Computed values

Formula; Symmetry; System; Theory; Remark; Result
Hf12TiN7; R-3; H_i defect; DFT-r2SCAN; -; "binding energy E_b of one inserted H atom 0.56 eV; volume change on inserting one H atom 1.8 Å³; change in total magnetization of the cell upon insertion of one H atom 0.00 μ_B"
UCoGa5; P4/mmm; H_i defect; DFT-r2SCAN; -; "binding energy E_b of one inserted H atom -0.36 eV; volume change on inserting one H atom 2.8 Å³; change in total magnetization of the cell upon insertion of one H atom 0.00 μ_B"
Zr3GaO; Cmcm; interstitial H; DFT-r2SCAN; -; "binding energy E_b of one inserted H atom 0.70 eV; volume change on inserting one H atom 1.1 Å³; change in total magnetization of the cell upon insertion of one H atom 0.00 μ_B"
wurtzite AlN; P63mc; interstitial H; DFT-r2SCAN; -; "binding energy E_b of one inserted H atom -2.97 eV; volume change on inserting one H atom 2.3 Å³; change in total magnetization of the cell upon insertion of one H atom 1 μ_B"
Pr2Ir3Al9; Cmcm; H_i defect; DFT-r2SCAN; 4f moments left out; "binding energy E_b of one inserted H atom 0.50 eV; volume change on inserting one H atom 0.7 Å³; change in total magnetization of the cell upon insertion of one H atom 0.00 μ_B"
Mg3Te2Se; Cc; H_i defect; r²SCAN+rVV10; -; "binding energy E_b of one inserted H atom -1.87 eV; volume change on inserting one H atom 2.2 Å³; change in total magnetization of the cell upon insertion of one H atom 1 μ_B"
Nb2RuB2; P4/mnc; H_i defect; revTPSS; -; "binding energy E_b of one inserted H atom -0.11 eV; volume change on inserting one H atom 1.9 Å³; change in total magnetization of the cell upon insertion of one H atom 0.00 μ_B"
AlB2; P6/mmm; H_i defect; DFT-PBEsol; -; "binding energy E_b of one inserted H atom -1.69 eV; volume change on inserting one H atom 4.1 Å³; change in total magnetization of the cell upon insertion of one H atom 0.00 μ_B"
α-MgPd3; -; H_i defect; DFT-r2SCAN; -; "binding energy E_b of one inserted H atom 0.43 eV; volume change on inserting one H atom 2.7 Å³; change in total magnetization of the cell upon insertion of one H atom 0.00 μ_B"
Ni7PdSi8; P-1; H_i defect; DFT-r2SCAN; -; "binding energy E_b of one inserted H atom -1.01 eV; volume change on inserting one H atom 3.0 Å³; change in total magnetization of the cell upon insertion of one H atom 0.00 μ_B"
Hf5O2N5; C2/m; H_i defect; DFT-r2SCAN; -; "binding energy E_b of one inserted H atom -0.45 eV; volume change on inserting one H atom 2.3 Å³; change in total magnetization of the cell upon insertion of one H atom 0.00 μ_B"
NbRuP; Pnma; H_i defect; DFT-r2SCAN; -; "binding energy E_b of one inserted H atom -0.75 eV; volume change on inserting one H atom 2.3 Å³; change in total magnetization of the cell upon insertion of one H atom 0.00 μ_B"
Pd7Al3; C2/m; H_i defect; DFT-r2SCAN; -; "binding energy E_b of one inserted H atom -0.04 eV; volume change on inserting one H atom 2.3 Å³; change in total magnetization of the cell upon insertion of one H atom 0.00 μ_B"
Cu4AgZn5; P4/mmm; H_i defect; DFT-r2SCAN; in a cell of 40 atoms; "binding energy E_b of one inserted H atom -0.79 eV; volume change on inserting one H atom 5.8 Å³"
MgRuO4; P2/c; interstitial H; DFT-r2SCAN; -; "binding energy E_b of one inserted H atom 1.57 eV; volume change on inserting one H atom 1.8 Å³; change in total magnetization of the cell upon insertion of one H atom 1 μ_B"
A15 Nb3Pt; Pm-3n; H_i defect; DFT-r2SCAN; -; "binding energy E_b of one inserted H atom 0.08 eV; volume change on inserting one H atom 2.7 Å³; change in total magnetization of the cell upon insertion of one H atom 0.00 μ_B"